Simulation summary

Q: What does PBE0-D3(BJ)//ωB97X-D3(BJ) give for the gas-phase dissociative ionization e⁻ + Hf(MeCp)Me(OMe) → HfMe(OMe)⁺ + MeCp + 2 e⁻ (remark: not checked against measurements)?
A: The 0 K thermochemical threshold energy is 10.45 eV.

Task: estimate the transition-state theory with Eckart tunneling on PW6B95-D3(BJ)//ωB97X-D3(BJ) result for the gas-phase abstraction Ir(MeCp)(cod) + OH → Ir(cyclo[C(CH2)CHCHCHCH])(cod) + H2O (cod: 1,5-cyclooctadiene) (remark: not checked against measurements; overstated, as the saddle lies below the reactants).
Answer: log10 of the high-pressure-limit rate constant (cm³ molecule⁻¹ s⁻¹) at 100 °C -10.5, log10 of the high-pressure-limit rate constant (cm³ molecule⁻¹ s⁻¹) at 200 °C -11.2, log10 of the high-pressure-limit rate constant (cm³ molecule⁻¹ s⁻¹) at 300 °C -11.6 and log10 of the high-pressure-limit rate constant (cm³ molecule⁻¹ s⁻¹) at 400 °C -11.8

Task: estimate the LAK on r2SCAN geometries result for an In atom (neighbours O at 2.16, 2.18, 2.19, 2.21, 2.29 and 2.36 Å; nearest metal In at 3.32 Å; 5.32 Å from the defect) at an O vacancy (charge +1; the missing O was bonded to 1 In and 2 Zn; nearest metals In at 2.0 Å, Zn at 2.1 Å, Zn at 2.2 Å, In at 3.3 Å and Ga at 3.5 Å) in non-crystalline In–Ga–Zn oxide with [In]:[Ga]:[Zn] = 3:1:2 (remark: not checked against measurements; a learned potential made the glass; the isotropic part lacks core polarization; this form is never the stable one in HSE06).
Answer: ¹¹⁵In hyperfine tensor average (A_xx + A_yy + A_zz)/3 39.7 MHz, principal ¹¹⁵In hyperfine coupling constant of least magnitude 38.8 MHz, principal ¹¹⁵In hyperfine coupling constant of intermediate magnitude 39.1 MHz and largest-magnitude principal value of the ¹¹⁵In hyperfine tensor 41.3 MHz

Q: What does rev-vdW-DF2//r2SCAN+rVV10 give for SiCl4 adsorbed on clean Si(100)-(2×2), primitive cell, buckled dimers (coverage 0.85 per nm², reacted: split into SiCl3 (on Si) and Cl (on Si), 1 Si-Cl bond opened) (remark: the same calculation in r2SCAN+rVV10 missed its lab check; other products may be lower)?
A: The energy of reactive adsorption from the gas phase, negative for exothermic adsorption is -2.44 eV.

Q: What does HSE06 + Boltzmann transport with a constant mean free path give for tetragonal LaIrGe3 (#107) (r2SCAN-relaxed structure) (remark: the same calculation in r2SCAN missed its lab check)?
A: The ordinary R_H at 295 K (H ∥ a, low-field limit, negative if electron-like) is 1.83 ×10⁻¹⁰ m³/C, the weak-field ordinary Hall constant at 295 K for a c-axis field (positive if hole-like) is 2.49 ×10⁻¹⁰ m³/C and the ordinary ⟨R_H⟩ (295 K, B → 0, orientation average) is 2.05 ×10⁻¹⁰ m³/C.

Q: What does r2SCAN give for interstitial iodine diffusion in cubic Ir (#225) (kick-out path with I replacing Ir, rate-limiting saddle point for 3D migration, I 4-fold coordinated by Ir, host Ir shifted off the ideal lattice positions)?
A: The QTAIM atomic charge q(I) is 0.81 e and the Bader atomic volume of iodine is 13.8 Å³.

Q: What does ωB97M-V/SMD//B3LYP-D4 give for the second transition state in the aqueous oxidation of the Si-P bond of SiH2(OH)-PH2 (a cluster model of phosphorus-doped silicon) by H2O2 (3 further explicit waters, etchant at 1 mol/L, multistep oxidation; at this point: H transfer)?
A: The Si-P WBO (bond to leaving group) is 0.89, the IAO charge on the central Si atom is 1.03 e and the IAO charge q(P) of the leaving atom is -0.21 e.

Task: estimate the r2SCAN+rVV10 result for polar orthorhombic (Pca21) Hf0.5Zr0.5O2 with Ca on 3.12% of the cation sites and compensating vacancies on 1.56% of the O sites (one Zr16Hf15CaO63 quasi-random supercell as a single-domain (111) film, equibiaxial strain of 0%, Voigt axes set with 1 on the long axis and 3 on the polarization vector counted from the fluorite structure) (remark: not checked against measurements).
Answer: piezoelectric stress coefficient e33 -1.37 C/m2, piezoelectric stress coefficient e31 -1.28 C/m2, piezoelectric stress coefficient e32 -1.60 C/m2, piezoelectric stress coefficient e15 -0.19 C/m2 and piezoelectric stress coefficient e24 0.65 C/m2

Q: What does DD-PBE0 on HSE06 geometries give for the F_O–V_O complex in monoclinic HfZrO4 (#7) (polar orthorhombic phase, Hf and Zr in alternate (001) planes, charge 0, spin 1/2, on the O site with 2 Hf and 1 Zr at a mean 2.11 Å and the O site with 2 Hf and 2 Zr at a mean 2.19 Å, about C1 symmetry, nucleus: O with 2 Hf at 2.03 to 2.13 Å and 1 Zr at 2.17 Å, 5.0 Å from the atom with the most spin)?
A: The isotropic ¹⁷O hyperfine constant A_iso is -4.31 MHz, the anisotropic ¹⁷O hyperfine coupling constant b (A∥ = a + 2b) is -0.90 MHz, the quadrupolar coupling constant χ of oxygen-17 is 1.56 MHz and the spin density integrated over the atom's Voronoi cell is 0.007 electrons.

Task: estimate the r2SCAN result for Mn substituting for Ir at the Σ3 (111)[1-10] symmetric tilt grain boundary in IrAl with the CsCl structure (most favorable segregation site, 1 solute per 0.62 nm²).
Answer: distance between the manganese solute and its closest iridium neighbor 2.49 Å, distance between the manganese solute and its closest aluminum neighbor 2.55 Å, QTAIM charge of the Mn solute 0.25 e, Hirshfeld magnetic moment on the Mn solute atom 3.75 μB and atomic volume of the Mn solute (Voronoi) 15.1 Å³

Q: What does r2SCAN+rVV10//rev-vdW-DF2 give for the reaction Mo(CH3)* → Mo* + CH3* on Mo(110) (remark: the same calculation in rev-vdW-DF2 missed its lab check)?
A: The barrier height from the adsorbed reactant to the transition state is 0.03 eV.

Task: estimate the B2GP-PLYP-D3(BJ)//ωB97X-D3(BJ) result for the gas-phase dissociative ionization e⁻ + BMeEt → BMe + C2H5⁺ + 2 e⁻ (remark: not checked against measurements).
Answer: 0 K thermochemical threshold energy 11.17 eV

Task: estimate the ωB97M-V//ωB97X-D3(BJ) result for gaseous CuBr (name: copper monobromide).
Answer: Br 4p character of the vertically ionized orbital 85 %, Cu 3d character of the vertically ionized orbital 14 % and hole-orbital RMS radius (vertical ionisation) 1.5 Å

Q: What does HSE06 on r2SCAN geometries give for an O atom (of a hydroxyl; neighbours Ga at 1.97 Å (which has 6 O), In at 2.21 Å (5 O), In at 2.63 Å (5 O); H at 0.992 Å; 0.99 Å from the defect) at interstitial H (charge -1; as a hydroxyl; nearest metals Ga at 2.4 Å, Ga at 2.4 Å, In at 2.5 Å, In at 2.6 Å and Ga at 3.0 Å) in In-Ga-O in the amorphous phase (In:Ga at. ratio 1:5) (remark: such values missed their lab check; a learned potential made the glass; metals trap two of the electrons, and in HSE06 such forms are almost never as stable as charge +1)?
A: The C_Q(¹⁷O) is -3.92 MHz and the electric field gradient asymmetry parameter is 0.50.

Q: What does HSE06 on r2SCAN geometries give for an In atom (bonded to 5 O; to 6 O without the defect; 3.72 Å from the defect) at interstitial H (charge -1; as H on metal; nearest metals Ga at 1.6 Å, Ga at 2.9 Å, Ga at 3.1 Å, In at 3.2 Å and In at 3.2 Å) in non-crystalline In–Ga–Zn oxide with [In]:[Ga]:[Zn] = 1:4:1 (remark: such values missed their lab check, which had only other elements; a learned potential made the glass; usually not the lowest form at this charge; includes a lasting rearrangement of the glass)?
A: The ¹¹⁵In quadrupolar coupling constant C_Q is 334 MHz.

Task: estimate the r2SCAN result for CsCl-type TiOs (r2SCAN-relaxed structure).
Answer: ballistic conductance per unit area across the (001) plane 0.339 ×10¹⁵ S/m², ballistic conductance per unit area across the (110) plane 0.342 ×10¹⁵ S/m² and ballistic conductance per unit area across the (111) plane 0.344 ×10¹⁵ S/m²

Q: What does LAK on r2SCAN geometries give for InGaZnO4 (R3m) with Ti on 25% of the In sites (3.1×10²¹ cm⁻³) (crystal with Ga and Zn in separate layers, periodic array of neutral dopants, at the undoped r2SCAN lattice, no spin-orbit coupling) (remark: not checked against measurements; dopant states pin the Fermi level, so the carrier count is an estimate)?
A: The fraction of the conduction band edge state on titanium is 5.3 % and the minority-minus-majority spin splitting of the conduction band minimum (CBM) is 0.046 eV.

Task: estimate the harmonic transition-state theory on r2SCAN+rVV10//rev-vdW-DF2 result for the reaction SiH2OCH(CH2N(CH3)2)(CH3)* → SiHOCH(CH2N(CH3)2)(CH3)* + H* on Ni/Si-terminated NiSi(111) (remark: the same calculation in rev-vdW-DF2 missed its lab check on barriers; the barrier may be too low, as DFT didn't follow the whole path).
Answer: base-10 logarithm of the forward reaction rate constant in s⁻¹ at 200 °C 11.3, base-10 logarithm of the forward reaction rate constant in s⁻¹ at 300 °C 11.7 and base-10 logarithm of the forward reaction rate constant in s⁻¹ at 400 °C 11.9

Task: estimate the HSE06 ΔSCF result for an N atom (bonded to 3 Si at 1.72 to 1.80 Å; 3.0 Å from the defect's centre; 4.2 Å into the amorphous Si3N4 from the interface at the Ga face (0001) of GaN) at an N vacancy (charge -1; 5.1 Å into the amorphous Si3N4 from the interface at the Ga face (0001) of GaN) in a stack of Si3N4 on the polar faces of GaN (remark: atoms' shifts narrowly missed their lab check; one small model of the interface; includes a wider rearrangement of the stack).
Answer: N 1s core-level shift relative to the same atom in the defect-free structure -0.94 eV

Task: estimate the ωB97M-V//ωB97X-D3(BJ) result for gaseous TaF3⁻ (anion of: tantalum trifluoride).
Answer: spin multiplicity of the lowest electronic state 2

Q: What does HSE06 on r2SCAN geometries give for an O atom (bonded to 1 In, 1 Ga and 1 Zn; to 2 In, 1 Ga and 1 Zn without the defect; 3.01 Å from the defect) at interstitial H (charge +1; as a hydroxyl; nearest metals Ga at 2.4 Å, Zn at 2.5 Å, In at 2.9 Å, Zn at 2.9 Å and Zn at 3.0 Å) in underdense amorphous InGaZnO4 of density 5.24 g/cm³ (remark: such values missed their lab check; a learned potential made the glass; includes a lasting rearrangement of the glass)?
A: The C_Q(¹⁷O) is 3.10 MHz.

Task: estimate the HISS result for H_i in the interfacial region of Si3N4 on Si(001) (depth of 1.5 Å in amorphous Si3N4 from interface 1, 1 N neighbor(s) in charge state +1, 1 Si neighbor(s) in charge state -1) (remark: one site in one model; shallow levels aren't counted).
Answer: charge state of lowest formation energy with E_F at the silicon valence band edge 1 e and equilibrium charge state at E_F = E_C in Si -1 e

Task: estimate the PBEsol ΔSCF on r2SCAN+rVV10 geometries result for an F atom (bonded to Ta of the surface; one of 2 alike) of reacted CF4 (split into CF2 (on Ta) and 2 × F (on Ta)) on distorted, bare (100) slab of cubic TaN (surface concentration Γ = 0.65 nm⁻²) (remark: not checked against measurements; the thin slab distorts; the surface is metastable, as it has a lower form; the slab is probably too thin, so it may be 0.4 eV off; other products may be lower).
Answer: chemical shift of the fluorine 1s binding energy relative to fluorine bonded to carbon in CF4 vapour, corrected by adding the work function of the adsorbate-free surface -7.57 eV

Task: estimate the RPBE//rev-vdW-DF2 result for the decomposition of chemisorbed or physisorbed CH3CH(CH3)NCHCNCH(CH3)CH3 to surface-bound CH3CH(CH3)NCCHNC(CH3)CH3 and H on Co/Si-terminated CoSi(100).
Answer: barrier height from the adsorbed reactant to the transition state 1.05 eV